Simulation summary

PbClF(001)/Te(10-10) heterojunction by r²SCAN+rVV10 with HSE06 band edges -> valence offset (film less substrate) -3.25 eV, conduction offset (film less substrate) 0.622 eV
CaPtF₆(01-12)/hexagonal GaN(11-20) heterojunction by r²SCAN+rVV10 with HSE06 band edges -> valence offset (film less substrate) -2.26 eV, conduction offset (film less substrate) -0.812 eV
P3121 GeO2(10-11) on P42/mnm MgF2(100) by r²SCAN+rVV10 with HSE06 band edges -> valence offset (film less substrate) 1.98 eV, conduction offset (film less substrate) -2.22 eV
Fm-3m K2S(110) on P3221 SiO2(10-10) by r²SCAN+rVV10 with HSE06 band edges -> valence offset (film less substrate) 3.47 eV, conduction offset (film less substrate) -1.04 eV
C2/m ZnV2O6(001) on Pnma ThSe2(100) by r²SCAN+rVV10 with HSE06 band edges -> valence offset (film less substrate) -2.41 eV, conduction offset (film less substrate) 0.119 eV
RbSmS₂(10-14)/BaSnO₃(110) heterojunction by r²SCAN+rVV10 with HSE06 band edges (remark: 4f levels left out) -> valence offset (film less substrate) 2.31 eV, conduction offset (film less substrate) 2.82 eV
GaS(0001)/CdZnTe₂(112) [zincblende (110)] heterojunction by r²SCAN+rVV10 with HSE06 band edges -> valence offset (film less substrate) -0.747 eV, conduction offset (film less substrate) 0.000990 eV
InP(100)/monoclinic Ga₂O₃(100) heterojunction by r²SCAN+rVV10 with HSE06 band edges -> valence offset (film less substrate) 2.93 eV, conduction offset (film less substrate) 0.144 eV
Fm-3m SrF2(110) on P-4m2 InGaAs2(100) [zincblende (110)] by r²SCAN+rVV10 with HSE06 band edges -> valence offset (film less substrate) -5.61 eV, conduction offset (film less substrate) 2.91 eV
ZnIn₂Te₄(100)/YInO₃(10-10) heterojunction by r²SCAN+rVV10 with HSE06 band edges -> valence offset (film less substrate) 1.04 eV, conduction offset (film less substrate) -1.09 eV
Cmc21 SrBi2Ta2O9(100) on Fm-3m NaCl(100) by r²SCAN+rVV10 with HSE06 band edges -> valence offset (film less substrate) 0.354 eV, conduction offset (film less substrate) -2.60 eV
K₃As(0001)/GaAs(110) heterojunction by r²SCAN+rVV10 with HSE06 band edges -> valence offset (film less substrate) 0.911 eV, conduction offset (film less substrate) 0.334 eV
cubic GeTe(111)/Li₃P(10-10) heterojunction, fit 2 by r²SCAN+rVV10 with HSE06 band edges -> valence offset (film less substrate) 1.10 eV, conduction offset (film less substrate) 0.0979 eV
ferroelectric orthorhombic ZrO₂(110)/K₂SO₄(010) heterojunction by r²SCAN+rVV10 with HSE06 band edges -> valence offset (film less substrate) 1.49 eV, conduction offset (film less substrate) -0.593 eV
Tm₂O₂S(0001)/Ge₂Sb₂Te₅(0001) heterojunction by r²SCAN+rVV10 with HSE06 band edges (remark: 4f levels left out) -> valence offset (film less substrate) -1.22 eV, conduction offset (film less substrate) 2.58 eV
OsAl₂(001)/MgF₂(110) heterojunction by r²SCAN+rVV10 with HSE06 band edges -> valence offset (film less substrate) 6.97 eV, conduction offset (film less substrate) -1.63 eV